{"compound": "Zn-doped AlP (F-43m, 3.8×10²⁰ cm⁻³, 1.56% of Al sites substituted)", "system": "periodic dopants in charge state q = 0, undoped lattice parameters from r2SCAN, w/o SOC", "method": "r²SCAN", "remark": "the same calculation in HSE06 missed its lab check", "theoretical change in the band gap (undoped host with as many holes in jellium) [eV]": 0.013, "optical effective mass (undoped host with as many holes in jellium) [m_e]": 0.628, "unscreened plasma energy (undoped host with as many holes in jellium) [eV]": 0.913}
{"compound": "Sn-doped AlP (F-43m, 6.25% of Al sites substituted, 1.5×10²¹ cm⁻³)", "system": "periodic dopants in charge state q = 0, undoped lattice parameters from r2SCAN, w/o SOC", "method": "HSE06 on r²SCAN geometries", "remark": "this method missed its lab check", "theoretical change in the band gap (undoped host with as many electrons in jellium) [eV]": -0.074, "optical effective mass (undoped host with as many electrons in jellium) [m_e]": 0.433, "unscreened plasma energy (undoped host with as many electrons in jellium) [eV]": 2.20}
{"compound": "S-doped InSb (F-43m, 2.3×10²⁰ cm⁻³, 1.56% of Sb sites substituted)", "system": "regular array of uncharged dopant atoms, r2SCAN+rVV10-optimized cell of the undoped host, spin-orbit effects omitted", "method": "TASK on r²SCAN geometries", "remark": "the same calculation in HSE06 missed its lab check", "theoretical change in the band gap (undoped host with as many electrons in jellium) [eV]": -0.005}
{"compound": "hexagonal ZnO (P63mc) with Tl substituting for 6.25% of the Zn atoms (2.6×10²¹ cm⁻³)", "system": "periodic dopants in charge state q = 0, undoped lattice parameters from r2SCAN, w/o SOC", "method": "r²SCAN", "remark": "the same calculation in HSE06 missed its lab check", "theoretical change in the band gap (undoped host with as many electrons in jellium) [eV]": -0.057, "rise of the absorption edge (undoped host with as many electrons in jellium) [eV]": 1.958, "optical effective mass (undoped host with as many electrons in jellium) [m_e]": 0.583, "unscreened plasma energy (undoped host with as many electrons in jellium) [eV]": 2.50}
{"compound": "MgZnO2:In (Pmc2₁, No. 26) with In substituting for 3.12% of the Zn (6.6×10²⁰ cm⁻³)", "system": "ordered alloy phase, periodic dopants in the neutral charge state, undoped r2SCAN lattice vectors, spin-orbit effects omitted", "method": "r²SCAN", "remark": "the same calculation in HSE06 missed its lab check", "theoretical change in the band gap (undoped host with as many electrons in jellium) [eV]": -0.014, "rise of the absorption edge (undoped host with as many electrons in jellium) [eV]": 0.747, "optical effective mass (undoped host with as many electrons in jellium) [m_e]": 0.438, "unscreened plasma energy (undoped host with as many electrons in jellium) [eV]": 1.44}
{"compound": "cubic ZnS (F-43m) with a 6.25% Al fraction on the Zn sublattice (1.6×10²¹ cm⁻³)", "system": "periodic dopants in charge state q = 0, undoped lattice parameters from r2SCAN, w/o SOC", "method": "LAK on r²SCAN geometries", "remark": "the same calculation in HSE06 missed its lab check", "theoretical change in the band gap (undoped host with as many electrons in jellium) [eV]": 0.001}
{"compound": "Ga-site-doped InGaZnO4 (R3m, W/(W + Ga) = 6.25 at.%, N_W = 7.7×10²⁰ cm⁻³)", "system": "Ga and Zn on distinct layers, neutral supercell dopants, host r2SCAN lattice constants, 3m site symmetry, SOC neglected", "method": "TASK on r²SCAN geometries", "remark": "the same calculation in HSE06 missed its lab check; another form is close in energy, and other methods may prefer it", "theoretical change in the band gap (undoped host with as many electrons in jellium) [eV]": -0.023, "rise of the absorption edge (undoped host with as many electrons in jellium) [eV]": 0.906, "optical effective mass (undoped host with as many electrons in jellium) [m_e]": 0.399, "unscreened plasma energy (undoped host with as many electrons in jellium) [eV]": 1.63}
{"compound": "Br-doped CdTe (F-43m, 9.0×10²⁰ cm⁻³, 6.25% of Te sites substituted)", "system": "regular array of uncharged dopant atoms, r2SCAN+rVV10-optimized cell of the undoped host, spin-orbit effects omitted", "method": "TASK on r²SCAN geometries", "remark": "the same calculation in HSE06 missed its lab check", "theoretical change in the band gap (undoped host with as many electrons in jellium) [eV]": -0.057}
{"compound": "GaAlAs2 (P-4m2) with Be on 3.12% of the Al sites (3.4×10²⁰ cm⁻³)", "system": "ordered alloy, periodic array of neutral dopants, at the undoped r2SCAN lattice, no spin-orbit coupling", "method": "LAK on r²SCAN geometries", "remark": "the same calculation in HSE06 missed its lab check", "theoretical change in the band gap (undoped host with as many holes in jellium) [eV]": 0.004, "rise of the absorption edge (undoped host with as many holes in jellium) [eV]": 0.156, "optical effective mass (undoped host with as many holes in jellium) [m_e]": 0.484, "unscreened plasma energy (undoped host with as many holes in jellium) [eV]": 0.988}
{"compound": "InGaZnO4 (R3m) with Br on 6.25% of the O sites (3.1×10²¹ cm⁻³)", "system": "crystal with Ga and Zn in separate layers, periodic array of neutral dopants, site beside 1 Ga and 3 Zn, at the undoped r2SCAN lattice, site symmetry 3m, no spin-orbit coupling", "method": "r²SCAN", "remark": "the same calculation in HSE06 missed its lab check; the structure may be peculiar to so small a cell", "theoretical change in the band gap (undoped host with as many electrons in jellium) [eV]": -0.003, "rise of the absorption edge (undoped host with as many electrons in jellium) [eV]": 1.999, "optical effective mass (undoped host with as many electrons in jellium) [m_e]": 0.656, "unscreened plasma energy (undoped host with as many electrons in jellium) [eV]": 2.54}
{"compound": "Cd-doped AlAs (F-43m, 6.8×10²⁰ cm⁻³, 3.12% of Al sites substituted)", "system": "periodic dopants in charge state q = 0, undoped lattice parameters from r2SCAN, w/o SOC", "method": "LAK on r²SCAN geometries", "remark": "the same calculation in HSE06 missed its lab check", "theoretical change in the band gap (undoped host with as many holes in jellium) [eV]": 0.021, "optical effective mass (undoped host with as many holes in jellium) [m_e]": 0.571, "unscreened plasma energy (undoped host with as many holes in jellium) [eV]": 1.28}
{"compound": "MgZnO2:Al (Pmc2₁, No. 26) with Al substituting for 3.12% of the Zn (6.6×10²⁰ cm⁻³)", "system": "ordered alloy phase, periodic dopants in the neutral charge state, undoped r2SCAN lattice vectors, spin-orbit effects omitted", "method": "LAK on r²SCAN geometries", "remark": "the same calculation in HSE06 missed its lab check", "theoretical change in the band gap (undoped host with as many electrons in jellium) [eV]": -0.004, "rise of the absorption edge (undoped host with as many electrons in jellium) [eV]": 0.742, "optical effective mass (undoped host with as many electrons in jellium) [m_e]": 0.440, "unscreened plasma energy (undoped host with as many electrons in jellium) [eV]": 1.44}
{"compound": "Te-doped BAs (F-43m, 5.7×10²⁰ cm⁻³, 1.56% of As sites substituted)", "system": "periodic dopants in charge state q = 0, undoped lattice parameters from r2SCAN, w/o SOC", "method": "HSE06 on r²SCAN geometries", "remark": "this method missed its lab check", "theoretical change in the band gap (undoped host with as many electrons in jellium) [eV]": -0.019, "optical effective mass (undoped host with as many electrons in jellium) [m_e]": 0.323, "unscreened plasma energy (undoped host with as many electrons in jellium) [eV]": 1.56}
{"compound": "Si-doped AlP (F-43m, 3.8×10²⁰ cm⁻³, 1.56% of Al sites substituted)", "system": "periodic dopants in charge state q = 0, undoped lattice parameters from r2SCAN, w/o SOC", "method": "TASK on r²SCAN geometries", "remark": "the same calculation in HSE06 missed its lab check", "theoretical change in the band gap (undoped host with as many electrons in jellium) [eV]": -0.026, "optical effective mass (undoped host with as many electrons in jellium) [m_e]": 0.371, "unscreened plasma energy (undoped host with as many electrons in jellium) [eV]": 1.19}
{"compound": "MgZnO2 (Pmc2₁) with 6.25% Cl substitution for O (2.6×10²¹ cm⁻³)", "system": "ordered alloy, periodic array of neutral dopants, site beside 2 Mg and 2 Zn, at the undoped r2SCAN lattice, site symmetry m, no spin-orbit coupling", "method": "LAK on r²SCAN geometries", "remark": "the same calculation in HSE06 missed its lab check; another form is close in energy, and other methods may prefer it", "theoretical change in the band gap (undoped host with as many electrons in jellium) [eV]": -0.029, "rise of the absorption edge (undoped host with as many electrons in jellium) [eV]": 1.556, "optical effective mass (undoped host with as many electrons in jellium) [m_e]": 0.595, "unscreened plasma energy (undoped host with as many electrons in jellium) [eV]": 2.48}
{"compound": "Cu-doped ZnSe (F-43m, 6.25% of Zn sites substituted, 1.4×10²¹ cm⁻³)", "system": "periodic dopants in charge state q = 0, undoped lattice parameters from r2SCAN, w/o SOC", "method": "r²SCAN", "remark": "the same calculation in HSE06 missed its lab check", "theoretical change in the band gap (undoped host with as many holes in jellium) [eV]": 0.037, "rise of the absorption edge (undoped host with as many holes in jellium) [eV]": 0.463, "optical effective mass (undoped host with as many holes in jellium) [m_e]": 0.724, "unscreened plasma energy (undoped host with as many holes in jellium) [eV]": 1.62}
{"compound": "Zn-doped GaSb (F-43m, 2.7×10²⁰ cm⁻³, 1.56% of Ga sites substituted)", "system": "regular array of uncharged dopant atoms, r2SCAN+rVV10-optimized cell of the undoped host, spin-orbit effects omitted", "method": "r²SCAN", "remark": "the same calculation in HSE06 missed its lab check", "theoretical change in the band gap (undoped host with as many holes in jellium) [eV]": 0.000, "rise of the absorption edge (undoped host with as many holes in jellium) [eV]": 0.308, "optical effective mass (undoped host with as many holes in jellium) [m_e]": 0.305, "unscreened plasma energy (undoped host with as many holes in jellium) [eV]": 1.12}
{"compound": "3C-SiC (F-43m) with S on 1.56% of the Si sites (7.6×10²⁰ cm⁻³)", "system": "periodic array of neutral dopants, at the undoped r2SCAN lattice, site symmetry -43m, no spin-orbit coupling", "method": "HSE06 on r²SCAN geometries", "remark": "this method missed its lab check; another form is close in energy, and other methods may prefer it", "theoretical change in the band gap (undoped host with as many electrons in jellium) [eV]": -0.058, "optical effective mass (undoped host with as many electrons in jellium) [m_e]": 0.357, "unscreened plasma energy (undoped host with as many electrons in jellium) [eV]": 2.41}
{"compound": "Si-doped InSb (F-43m, 9.0×10²⁰ cm⁻³, 6.25% of In sites substituted)", "system": "regular array of uncharged dopant atoms, r2SCAN+rVV10-optimized cell of the undoped host, spin-orbit effects omitted", "method": "TASK on r²SCAN geometries", "remark": "the same calculation in HSE06 missed its lab check", "theoretical change in the band gap (undoped host with as many electrons in jellium) [eV]": -0.018}
{"compound": "Mg-doped GaP (F-43m, 3.9×10²⁰ cm⁻³, 1.56% of Ga sites substituted)", "system": "periodic dopants in charge state q = 0, undoped lattice parameters from r2SCAN, w/o SOC", "method": "TASK on r²SCAN geometries", "remark": "the same calculation in HSE06 missed its lab check", "theoretical change in the band gap (undoped host with as many holes in jellium) [eV]": 0.012, "optical effective mass (undoped host with as many holes in jellium) [m_e]": 0.424, "unscreened plasma energy (undoped host with as many holes in jellium) [eV]": 1.12}
{"compound": "MgZnO2 (Pmc2₁) with 6.25% Si substitution for Mg (1.3×10²¹ cm⁻³)", "system": "ordered alloy phase, periodic dopants in the neutral charge state, undoped r2SCAN lattice vectors, spin-orbit effects omitted", "method": "TASK on r²SCAN geometries", "remark": "the same calculation in HSE06 missed its lab check", "theoretical change in the band gap (undoped host with as many electrons in jellium) [eV]": -0.182, "rise of the absorption edge (undoped host with as many electrons in jellium) [eV]": 1.354, "optical effective mass (undoped host with as many electrons in jellium) [m_e]": 0.593, "unscreened plasma energy (undoped host with as many electrons in jellium) [eV]": 2.48}
{"compound": "α-Ga2O3 (R-3c) with a 6.25% Si fraction on the Ga sublattice (2.6×10²¹ cm⁻³)", "system": "periodic dopants in charge state q = 0, undoped lattice parameters from r2SCAN, w/o SOC", "method": "LAK on r²SCAN geometries", "remark": "the same calculation in HSE06 missed its lab check", "theoretical change in the band gap (undoped host with as many electrons in jellium) [eV]": -0.030, "optical effective mass (undoped host with as many electrons in jellium) [m_e]": 0.532, "unscreened plasma energy (undoped host with as many electrons in jellium) [eV]": 2.59}
{"compound": "α-Ga2O3 (R-3c) with a 3.12% Zr fraction on the Ga sublattice (1.3×10²¹ cm⁻³)", "system": "periodic dopants in charge state q = 0, undoped lattice parameters from r2SCAN, w/o SOC", "method": "LAK on r²SCAN geometries", "remark": "the same calculation in HSE06 missed its lab check", "theoretical change in the band gap (undoped host with as many electrons in jellium) [eV]": -0.014, "optical effective mass (undoped host with as many electrons in jellium) [m_e]": 0.438, "unscreened plasma energy (undoped host with as many electrons in jellium) [eV]": 2.02}
{"compound": "InSb (F-43m) with Sn on 6.25% of the In sites (9.0×10²⁰ cm⁻³)", "system": "periodic array of neutral dopants, at the undoped r2SCAN+rVV10 lattice, no spin-orbit coupling", "method": "LAK on r²SCAN geometries", "remark": "the same calculation in HSE06 missed its lab check", "theoretical change in the band gap (undoped host with as many electrons in jellium) [eV]": -0.010}